DFT results

With harmonic transition-state theory on r2SCAN+rVV10//rev-vdW-DF2, we obtain for the surface reaction CH3(ads) + O(ads) → CH2(ads) + OH(ads) on Ru(0001) (remark: the same calculation in rev-vdW-DF2 missed its lab check on barriers) a log₁₀(k1/s⁻¹), forward step, per site with θ = 1 for each adsorbed reactant, T = 200 °C of -2.5, a log₁₀(k1/s⁻¹), forward step, per site with θ = 1 for each adsorbed reactant, T = 300 °C of 0.2, a log₁₀(k1/s⁻¹), forward step, per site with θ = 1 for each adsorbed reactant, T = 400 °C of 2.1 and a common logarithm of the rate constant of the back reaction in s⁻¹ per site, at 300 °C and unit coverages of 4.6.
With RPBE//r2SCAN+rVV10, we obtain for the etch step (*O)Si(OH)3 + H2O(g) → *OH + Si(OH)4(g) (H2O breaking the last Si-O back bond; once the site has reacted with 1 H2O) on amorphous SiO2 surface bearing 4.1 OH per square nanometre (1.45 nm² cell, Si site starting with 1.61, 1.62, 1.63 and 1.64 Å bonds to O) (remark: r2SCAN+rVV10 missed its lab check on barriers; a higher saddle may lie on the way; one patch of a glass that a learned potential made; one site of one small amorphous model; the surface is metastable, as it has a lower form) a ΔE‡ relative to the adsorbed state of 1.69 eV, a transition-state energy relative to the separated reactants of 1.34 eV, a reverse barrier from the adsorbed products of 1.71 eV and an overall activation energy with desorption included, taken as the largest climb from any state to a later one of 1.69 eV.
With r2SCAN+rVV10, we obtain for the reaction SiHCl3(g) → SiHCl2* + Cl* (dissociative adsorption; the two halves go to the two atoms of one dimer) at whichever two nearby dimer atoms give the lowest path (bare Ge and bare Ge) on clean Si(001)-(2×1) with the top three layers replaced by Ge (2.36 nm² slab cell) a Si–Ge distance for the bond formed in the reaction, in the product of 2.36 Å and a Cl–Ge distance for the bond formed in the reaction, in the product of 2.20 Å.
Calculations on the nucleophilic cleavage by F⁻ of the Si–N bond in the Si(NH2)2F-NHSiH3 cluster model of Si3N4 in aqueous media (plus 3 explicit H2O, etchant conc. 1 M, proceeding associatively) with ωB97M-V/SMD//B3LYP-D4 (remark: this method missed its lab check) yield a ΔE(IM3, adduct) relative to separated reactants of -62.0 kJ/mol, an electronic energy of the fourth transition state (hydrogen transfer) relative to the isolated reactants of -35.3 kJ/mol, an electronic energy of INT4 (adduct) relative to the separated reactants of -44.5 kJ/mol, an electronic energy of the fifth transition state (Si–N bond breaking) relative to the isolated reactants of -25.0 kJ/mol and an electronic energy of the post-reactive complex measured from the reactants at infinite separation of -88.7 kJ/mol.
Calculations on the O-site F dopant in a-InGaZnO4 (270 K/ps quench) (O site with Ga–O = 1.88 Å, In–O = 2.08, 2.36 Å and Zn–O = 2.28 Å before defect formation) with DD-PBE0 (remark: a learned potential made the glass; not checked against measurements; one site in one model) yield a reaction energy for filling the oxygen vacancy with ½F2 (charge state 0 → +1, Fermi level at the CBM, negative if favorable) of -3.47 eV and a reaction energy for filling the oxygen vacancy with ½F2 (charge state +2 → +1, Fermi level at the CBM, negative if favorable) of -4.80 eV.
With PBEsol on rescaled r2SCAN geometries, we obtain for a free-standing 0.73 nm diameter [0001] nanowire of Os (P63/mmc) (13 atoms per repeat, 300 K, current along the wire) (remark: not checked against measurements; functionals differ widely on its moments) a ballistic Landauer conductance at μ − EF = -0.2 eV of 8.45 G₀, a ballistic Landauer conductance at μ − EF = -0.1 eV of 9.10 G₀, a ballistic Landauer conductance at μ − EF = +0.1 eV of 8.32 G₀ and a ballistic Landauer conductance at μ − EF = +0.2 eV of 7.91 G₀.
Calculations on S on the O site in bixbyite In2O3 (Ia-3) (q = +2) with DFT-r2SCAN (remark: such values missed their lab check, which had only other elements) yield an initial-state ΔBE(In 3d) vs. defect-free crystal (single atom at r = 3.5 Å from defect center) of 0.62 eV and an initial-state ΔBE(In 3d) vs. defect-free crystal (single atom at r = 4.2 Å from defect center) of 0.93 eV.
Calculations on Er on Si's site in GeSi3 (P-4m2) (an ordered alloy, on the 2g site with 2 Si + 2 Ge neighbours at a mean 2.38 Å) with r2SCAN with HSE06 band edges (remark: a charge may not be stable; this method missed its lab check; 4f levels left out) yield an ε(+1/0) − Ev of 0.29 eV, an Ec − ε(+1/0) of 0.63 eV, an ε(0/-1) − Ev of 0.45 eV and an Ec − ε(0/-1) of 0.48 eV.
Calculations on a C atom (bonded to 2 C and N, and to W of the surface) of intact adsorbed aniline on bare W(110) (coverage 0.88 per nm²) with RPBE ΔSCF on r2SCAN+rVV10 geometries (remark: its lab check passed, but had no case like this) yield a C 1s core-level binding energy relative to EF (calibrated against one experimental peak) of 285.78 eV.
Calculations on an interstitial C atom in monoclinic ZrO2 (P21/c) (charge +1, spin 1/2, about C1 symmetry, nucleus: C with 2 O at 1.40 Å and 2 Zr at 2.34 to 2.39 Å, part of the defect and with the most spin) with r2SCAN on HSE06 geometries (remark: this charge is never the stable one; in a test radical the isotropic part was over 25% off the all-electron value) yield a carbon-13 contact hyperfine coupling of 174 MHz and an axial component b of the carbon-13 hyperfine tensor (A∥ = a + 2b) of 64.0 MHz.
Calculations on an O atom (bonded to 2 Si at 1.64 to 1.66 Å with an angle of 134°; 2.7 Å from the defect's centre; 3.1 Å into the amorphous SiO2 from the interface) at an O vacancy (charge 0; 5.3 Å into the amorphous SiO2 from the interface) in a stack of SiO2 film on the Si(001) substrate with r2SCAN ΔSCF on HSE06 geometries (remark: atoms' shifts narrowly missed their lab check; one small model of the interface) yield an O 1s core-level shift relative to the same atom in the defect-free structure of -0.33 eV.
With r2SCAN+rVV10, we obtain for the band of the bend of OH bonded to two Al (mixed with the bend of OH bonded to two Al and Hf; the lower in wavenumber of 2 such; 3 modes per cell) at the reacting site after the step O-H* + HfI4 → O-HfI3* + HI on α-Al2O3(0001) (hydroxylated, bridging OH: 15.3 nm⁻²) (lateral cell size 1.4 nm²) (remark: such values missed their lab check in r2SCAN+rVV10; the product may have lower forms) a harmonic wave number of the lowest-energy mode in the band of 834 cm⁻¹ and an ω_harm (highest mode of the band) of 845 cm⁻¹.
Calculations on a free-standing (011) slab of monoclinic (P21/c) Hf0.5Zr0.5O2 with 8 cation layers (Hf and Zr on alternating planes, each surface covered with 2 H2O per 38 Å² cell) with r2SCAN+rVV10 (remark: not checked against measurements; sensitive to the arrangement of H) yield a mean Bader charge of the cations in cation layer 1 from the higher-vacuum-level face of 2.67 e, a mean Bader charge of the cations in cation layer 2 from the higher-vacuum-level face of 2.67 e, a mean Bader charge of the cations in cation layer 3 from the higher-vacuum-level face of 2.66 e, a mean Bader charge of the cations in cation layer 4 from the higher-vacuum-level face of 2.66 e, a mean Bader charge of the cations in cation layer 5 from the higher-vacuum-level face of 2.66 e and a mean Bader charge of the cations in cation layer 6 from the higher-vacuum-level face of 2.66 e.
Calculations on a Zn atom (neighbours O at 1.91, 1.92, 1.95 and 1.98 Å; nearest metal Zn at 2.81 Å; 2.4 Å from the defect) at interstitial H (charge +1; as a hydroxyl; nearest metals Zn at 2.4 Å, In at 2.5 Å, Ga at 2.5 Å, Ga at 2.5 Å and Zn at 2.6 Å) in a-InGaZnO (In:Ga:Zn = 2:1:2) with LAK on r2SCAN geometries (remark: such values missed their lab check; a learned potential made the glass) yield a ⁶⁷Zn quadrupole coupling constant (C_Q) of 17.1 MHz and a quadrupolar asymmetry parameter ηQ of 0.86.
Calculations on the reaction Ti(cyclo[CCHCHCHCH])* → Ti* + cyclo[CCHCHCHCH]* on Al-terminated Al3Ti(110) with optB88-vdW//rev-vdW-DF2 (remark: the same calculation in rev-vdW-DF2 missed its lab check) yield an activation energy from the adsorbed reactant of 1.95 eV.
With DFT-PBEsol, we obtain for rutile-phase TiO2 with 1 substitutional Hf on the Ti sublattice per 8-formula-unit supercell (film with 0% biaxial strain in the (110) plane, C2/m symmetry, ideal rutile frame with a ≤ b, single-domain state at constant strain and 0 K) (remark: the same calculation in r2SCAN+rVV10 missed its lab check; for one orientation of the dopants; undoped rutile TiO2 comes out much too soft) an average total (electronic + ionic) dielectric constant of 244, an out-of-plane static dielectric constant of 242, an a-axis static dielectric constant of 206, a static dielectric constant along b of 206 and a static εr along c of 319.